the gas-phase ion-pair formation e⁻ + GeF(hmds) → GeF⁻ + hmds⁺ (rearranged) + e⁻, hmds: bis(trimethylsilyl)amido
functional: r2SCAN-D4//ωB97X-D3(BJ)
remark: not checked against measurements
thermochemical threshold energy at 0 K: 8.54 eV

otherwise clean GaSb(110), reaction H2(g) + Cl* → H* + HCl(g) (exchange with a surface group; the molecule's H atom bonds to the surface group's Cl atom, and the rest of the molecule stays on the surface) at a surface Ga atom, a neighbouring Sb bears H, 1.58 nm² cell
functional: ωB97M-V//r2SCAN+rVV10
remark: not checked against measurements
activation barrier (from the adsorbed state): 1.07 eV
transition-state energy (relative to the separated reactants): 0.93 eV
reverse barrier (from the adsorbed products): 0.30 eV
overall barrier (largest rise from any state to a later one, desorption included): 1.24 eV

reaction Cu(cod)* → Cu* + cod* on Al/Cu-terminated θ-CuAl2(101), cod: 1,5-cyclooctadiene
functional: optB88-vdW//rev-vdW-DF2
remark: this method puts whole depositions too far uphill
reaction energy (each species adsorbed separately): -0.01 eV

the reaction SiHCl3* → SiHCl2* + Cl* on Co/Si-terminated CoSi(100) precovered with 8.5 Cl per nm², 1.17 nm² cell
functional: r2SCAN+rVV10//rev-vdW-DF2
remark: the same calculation in rev-vdW-DF2 missed its lab check on clean surfaces' barriers; the surface itself rearranges; the layer rearranges into a higher form than its reference, and a lower one may exist; the energy of spin polarization is rev-vdW-DF2's; the saddle has no imaginary mode on a rigid slab; the slab's lower magnetic state isn't used
reverse activation barrier from the separately adsorbed products: 0.43 eV

Al at the CSL interface of Mo(110) with two graphene layers, substituting on the most open Mo site, one solute atom per 1.12 nm², matched at 16:22 surface cells, rotated by 6.2°, graphene strained by -0.1% and -2.6%
functional: r2SCAN+rVV10
remark: not checked against measurements; an idealized interface, with no sites tried inside the graphene
segregation energy from a substitutional site in bulk Mo (negative if bound): -0.69 eV

Cu occupying Si sites at the coincidence-lattice interface of tetragonal WSi2(110) against N-terminated TiN(111), one solute atom per 0.71 nm², matched at 4:9 surface cells, rotated by 0.2°, TiN strained by 1.2% and 0.4%
functional: r2SCAN meta-GGA
remark: this method missed its lab check; an idealized interface, with no sites tried inside the TiN; the fracture surfaces are metastable
Rice-Wang change in the work of separation per solute atom (negative if embrittling) (solute on the WSi2 fracture surface): -0.18 eV
change in the work of separation per area (solute on the WSi2 fracture surface): -0.04 J/m²

quartz (O2Si) in P3221, Hf_Si–N_O complex, in its lowest form at each charge
functional: DD-r2SCAN
remark: the supercell may bias an open shell's anisotropy; not checked against measurements
lowest principal value of the elastic dipole (positive if it expands the crystal) (charge +1, Fermi level at the valence band top): -6.6 eV
middle principal value of the elastic dipole (positive if it expands the crystal) (charge +1, Fermi level at the valence band top): 2.2 eV
highest principal value of the elastic dipole (positive if it expands the crystal) (charge +1, Fermi level at the valence band top): 14.0 eV

gas-phase dissociation S(NHMe)(NEtMe)⁻ (in loosely held pieces) → S(NEtMe)⁻ + NHMe
functional: ωB97M-V//ωB97X-D3(BJ)
remark: not checked against measurements; the ion is at best metastable
dissociation energy at 0 K: 0.51 eV

elementary step N2H4* → NH2NH* + H* on EtCp-covered Rh(211) (1.7 EtCp nm⁻²), 1.78 nm² cell
functional: optB88-vdW//rev-vdW-DF2
remark: not checked against measurements
reaction energy (each species adsorbed separately): -0.36 eV

nitrogen substituting for oxygen near the interface of amorphous Al2O3 on amorphous InGa3Zn2O8, 0.7 Å into the amorphous Al2O3 from interface 1, at a site bonded to 3 Al
functional: HSE06 hybrid DFT
remark: one site in one model; includes a wider rearrangement of the stack; not converged with the cell's size; an unsure charge correction; this method missed its lab check; includes rebonding
vertical level above valence band of amorphous InGa3Zn2O8 (charge +5 to +4): 3.32 eV
relaxation energy after the vertical transition (charge +5 to +4): 1.89 eV
mass-weighted displacement ΔQ between the charge states (+5/+4): 5.2 amu^½ Å

B-doped rock-salt MgO (2 B replacing Mg, 1 Mg vacancy, 16 formula units), lowest arrangement found, stress-free, space group Fmm2, pseudocubic axes a ≤ b ≤ c
functional: DFT (PBEsol)
remark: not checked against measurements
lattice constant a: 4.138 Å
lattice constant b: 4.138 Å
lattice constant c: 4.356 Å
volume per formula unit: 18.64 Å³
largest deviation of a cell angle from 90°: 1.8 degrees

amorphous In-Zn oxide (In:Zn = 1:3), O atom (bonded to 1 In and 3 Zn at 1.95 to 2.14 Å), defect-free, quenched sample 6
functional: r2SCAN with semicore states
remark: such values missed their lab check; a learned potential made the glass
quadrupole coupling C_Q of ¹⁷O: -2.45 MHz